tetragonal BaAg3Ga (space group I4mm) / r²SCAN+D3(BJ) / E_f -0.22 eV per atom